Calculations on the reaction C2F3O2* + H* → CF3COOH at a full inhibitor layer of CF3COOH (bound by CF3COOH + OH* → C2O2F3* + H2O; 3.4 per nm²) on a-SiO2 slab with 4.1 surface OH per nm² (surface cell area 1.45 nm²) with r2SCAN+rVV10 (remark: one patch of a glass that a learned potential made; the slab has a lower form) yield a Bader charge on the reacting Si atom in the transition state of 3.36 e and a Bader charge on the reacting H atom in the transition state of 0.65 e. With optB88-vdW//rev-vdW-DF2, we obtain for CNC(CH3)NC adsorbed on Ru(10-15) (remark: the same calculation in rev-vdW-DF2 missed its lab check) a ΔE_form with CH4, NH3 and H2 gases as the energy reference of 4.15 eV. Calculations on the hydrogen–germanium complex (H(i)–Ge(Si)) in beta-Si3N4 (defect charge -1, Cs point symmetry) with HSE06 at r2SCAN's lattice yield a hydrogen–nitrogen bond distance in the defect center of 1.010 Å and a H···N distance from the defect H atom to the nearest acceptor it points toward of 2.279 Å. With rev-vdW-DF2//r2SCAN+rVV10, we obtain for a rearranged form of bare monoclinic HfO2(001), after replacing 8.5 O per nm² by S (1.05 nm² supercell) (remark: a rebuilt layer, which a real surface needn't reach) a vacuum potential energy step change from the unmodified surface, relative to the deep-slab potential of 0.77 eV. Calculations on an O atom (bonded to 2 Ga and 1 Zn at 1.83 to 1.91 Å) in amorphous InGaZnO4 (quenched sample no. 6, free of defects) with HSE06 on r2SCAN geometries (remark: such values missed their lab check; a learned potential made the glass) yield a ¹⁷O NMR quadrupolar coupling parameter C_Q of 5.56 MHz. With rev-vdW-DF2, we obtain for tBuNH2 adsorbed on bare NiAl(110) (molecular adsorption, coverage 1.08 nm⁻²) (remark: the same calculation in r2SCAN+rVV10 missed its lab check) an adsorption energy, negative when adsorption is favourable of -1.12 eV. With r2SCAN+rVV10, we obtain for an inhibitor layer of diethyl sulfide (bound by Et2S → C4H9S* + ½ H2) on bare Cu(111) (1.48 nm² cell) (remark: this method missed its lab check on layers' densities and losses; the full layer is unfavourable at 200 °C and 100 Pa) a ΔE_rxn per added molecule, 2 → 2.7 nm⁻² of -0.17 eV and a ΔE_rxn per added molecule, 2.7 → 3.4 nm⁻² of 0.41 eV. With rev-vdW-DF2, we obtain for the reaction MoOCl4(g) + 2 H2O(g) → Mo(s) + 3/2 O2(g) + 4 HCl(g) (remark: this method missed its lab check, putting depositions too far uphill) a reaction energy (electronic) of 8.07 eV, a ΔG at 200 °C with each gas at 1 bar of 6.12 eV, a ΔG at 300 °C with each gas at 1 bar of 5.79 eV and a ΔG at 400 °C with each gas at 1 bar of 5.46 eV. With r²SCAN, we obtain for a Zn atom (bonded to 4 O; 2.59 Å from the defect) at interstitial H (charge -1; as H on metal; nearest metals Zn at 1.6 Å, Zn at 1.9 Å, Zn at 2.6 Å, Ga at 2.8 Å and Zn at 3.2 Å) in amorphous In-Ga-Zn oxide (In:Ga:Zn = 1:1:2) (remark: such values missed their lab check; a learned potential made the glass; usually not the lowest form at this charge) an electric quadrupole interaction constant C_Q(⁶⁷Zn) of -14.6 MHz and an EFG tensor asymmetry of 0.56. With ωB97M-V without VV10//ωB97X-D3(BJ), we obtain for gaseous ZnMe(OH) (name: hydroxo(methyl)zinc) (remark: not checked against measurements) a static isotropic electronic polarizability α_iso of 6.30 Å^3. With HSE06, we obtain for the boron–boron complex (BC–BC) in cubic diamond (C) (lowest-energy configuration for each charge state) (remark: the pair may not be bound) a ΔE_form at ε_vol = -1.5% (hydrostatic), q = -2, EF at VBM of 169 meV, a ΔE_form at ε_vol = +1.5% (hydrostatic), q = -2, EF at VBM of -169 meV, a formation energy shift for q = -2 at EF = EV under -2% in-plane biaxial strain on (001), energetically preferred orientation of 104 meV, a formation energy shift for q = -2 at EF = EV under +2% in-plane biaxial strain on (001), energetically preferred orientation of -905 meV, an E_form(ε = -1%) − E_form(ε = 0), uniaxial σ ∥ [110], q = -2, EF = EV, lowest-energy orientation of -8 meV and an E_form(ε = +1%) − E_form(ε = 0), uniaxial σ ∥ [110], q = -2, EF = EV, lowest-energy orientation of -225 meV. With r²SCAN, we obtain for interstitial N in β-Ga2O3 [C2/m] (net spin 0 μB at charge +3 and 1 μB at charge +2, in a metastable form at charge +3) (remark: the same atoms are lower as another defect; the host also self-traps holes; such barriers missed their lab check, and real ones can be far lower) a classical hole-capture energy barrier from the crossing of the configuration-coordinate curves, initial charge +2 of 0.19 eV and a ΔEb for h⁺ capture (Marcus), initial charge state +2 of 0.18 eV. Calculations on the gas-phase reaction Mg(OtBu)2 → Mg(OtBu) + OtBu with ωB97M-V//PBE0-D3(BJ) (remark: not checked against measurements) yield a bond dissociation enthalpy at 298 K of 401.9 kJ/mol, a Gibbs free energy of reaction at 298 K and 1 bar of 353 kJ/mol, a Gibbs free energy of reaction at 500 K and 1 bar of 316 kJ/mol and a Gibbs free energy of reaction at 700 K and 1 bar of 280 kJ/mol. With HSE06 at r2SCAN's lattice, we obtain for C on O's site next to C on O's site in monoclinic ZrO2 [P21/c] (charge +2, at a 3-fold site of O, C1 symmetry) (remark: the structure may be metastable in r2SCAN) a C-C bond distance at the defect site of 1.243 Å. Calculations on *AlH2I → *AlH2 + *I on the Al/Rh-terminated RhAl(110) facet with rev-vdW-DF2 (remark: this method puts whole depositions too far uphill; a bond is so stretched that an adsorbate may be little more than its pieces) yield a ΔE of reaction with adsorbates at infinite separation of -0.21 eV. Calculations on EtI adsorbed on bare θ-TaN(0001), ending in Ta (coverage 1.12 per nm², reacted: split into C2H4 (on Ta), I (on Ta) and H (on Ta), 1 C-H and 1 I-C bonds opened) with vdW-DF2 (remark: the same calculation in r2SCAN+rVV10 missed its lab check; the surface is metastable, as it has a lower form; other products may be lower) yield an E_ads for reactive adsorption from the gas phase (negative if exothermic) of -4.06 eV.